compound; system; theory; Hirshfeld partial charge on silicon [e]; Hirshfeld spin on Si
gaseous SiH2(PH3)⁻; doublet, in loosely held pieces, anion of: dihydrido(phosphine)silicon; ωB97X-D3(BJ); -0.55; 0.82